When a shorted metal-ferroelectric-metal structure of Pca2_1 Hf0.5Zr0.5O2(001) with Ti-terminated TiN(111) as top and bottom electrodes (8 cation planes thick, ordered alloy, rock-salt TiN strained to fit the film, abrupt single-domain model, polarization counted from cubic fluorite, polarized from bottom to top, with one added H atom between cation planes 2 and 3 from the bottom, one per 79 Å², neutral cell, planes counted from the interface that the polarization points away from) is calculated with r²SCAN+rVV10 (remark: not checked against measurements; the defect may be spread over several sites; the film became distorted at an interface), the N(E_F) in cation plane 1 is 0.25 per eV per cation, the N(E_F) in cation plane 2 is 0.034 per eV per cation, the N(E_F) in cation plane 3 is 0.0047 per eV per cation, the N(E_F) in cation plane 4 is 0.0012 per eV per cation, the N(E_F) in cation plane 5 is 0.0044 per eV per cation and the N(E_F) in cation plane 6 is 0.039 per eV per cation.

We ran r²SCAN+rVV10 on a polar Pca2_1 Hf0.5Zr0.5O2(001) slab between the (110) faces of two molybdenum electrodes shorted together (8 cation planes thick, ordered alloy, bcc Mo strained to fit the film, abrupt single-domain model, polarization counted from cubic fluorite, with Ti in place of the metal of the electrode's first plane at its top interface, polarized toward the top interface, planes counted from the interface that the polarization points away from) (remark: not checked against measurements) and found that its N(E_F) in cation plane 1 is 0.12 per eV per cation, its N(E_F) in cation plane 2 is 0.0077 per eV per cation, its N(E_F) in cation plane 3 is 0.00047 per eV per cation, its N(E_F) in cation plane 4 is 0.00010 per eV per cation, its N(E_F) in cation plane 5 is 0.00058 per eV per cation and its N(E_F) in cation plane 6 is 0.0072 per eV per cation.